We ran PBEsol on Sr2Bi2O4BrCl (No. 38) (remark: doubtful: it includes the strain energy of another functional's geometry) and found that its ΔE_mix vs. Cmcm SrBiO2Br and Cmcm SrBiO2Cl is 2.049 meV atom⁻¹.